Calculated properties

Task: estimate the r2SCAN+rVV10 result for KNaCdSnS4(100) surface (space group I-4) (10.5 Å thick film).
Answer: surface energy 0.47 J/m2

Task: estimate the PET-OMAD-S (machine-learned potential) result for BaMg2Sn2(100) surface (space group P4/nmm) (7.3 Å thick film).
Answer: surface energy 0.67 J/m2

Task: estimate the DFT-HSE06 result for HNiOCl(11-20) surface (space group P6_3mc) (5.0 Å thick film).
Answer: surface energy 0.44 J/m2

Task: estimate the vdW-DF2 result for HfNiSi3(100) surface (space group Cmmm) (7.7 Å thick film) (remark: doubtful: it includes the strain energy of another functional's geometry).
Answer: surface energy 0.84 J/m2

Q: What does HISS give for Y3Rh2NiIn3(10-10) surface (space group P-62m) (19.3 Å thick film) (remark: doubtful: it includes the strain energy of another functional's geometry)?
A: The surface energy is 1.43 J/m2.

Task: estimate the DFT-PBEsol result for the (11-20) surface of Ba2PtGa (space group R3m) (6.7 Å film).
Answer: surface energy 0.60 J/m2

Task: estimate the N12 result for TiMo8(010) surface (space group C2/m) (8.8 Å thick film) (remark: doubtful: it includes the strain energy of another functional's geometry).
Answer: surface energy 3.03 J/m2

Q: What does optPBE-vdW give for LaRhSn3(100) surface (space group I4mm) (9.5 Å thick film) (remark: doubtful: it includes the strain energy of another functional's geometry)?
A: The surface energy is 0.77 J/m2.

Task: estimate the DFT-HSE06 result for NbW2AlN4(11-20) surface (space group P3m1) (6.0 Å thick film) (remark: doubtful: it includes the strain energy of another functional's geometry).
Answer: surface energy 1.30 J/m2

Task: estimate the MACE-MPA-0 (machine-learned potential) result for BeZnTe2(11-20) surface (space group P3m1) (10.3 Å thick film).
Answer: surface energy 0.19 J/m2

Task: estimate the MACE-MPA-0 (machine-learned potential) result for the (001) surface of MnP-type FeAs (space group Pnma) (11.8 Å film) (remark: not the ground state).
Answer: surface energy 1.35 J/m2

Q: What does PET-OMAD-S (machine-learned potential) give for the (010) surface of AuAl (space group Pnma) (3.5 Å film)?
A: The surface energy is 1.20 J/m2.

Q: What does DFT-r2SCAN give for HgGeSb2(110) surface (space group I-42d) (11.2 Å thick film)?
A: The surface energy is 0.41 J/m2.

Q: What does rMS-RPBEl give for K2N2F(010) surface (space group C2/m) (7.6 Å thick film) (remark: doubtful: it includes the strain energy of another functional's geometry)?
A: The surface energy is 0.15 J/m2.

Task: estimate the MACE-MPA-0 (machine-learned potential) result for ScZr2Au6(100) surface (space group C2/m) (4.3 Å thick film).
Answer: surface energy 1.50 J/m2

Task: estimate the SevenNet-l3i5 (machine-learned potential) result for the (100) surface of CoGaGe (space group P4/nmm) (5.9 Å film).
Answer: surface energy 0.79 J/m2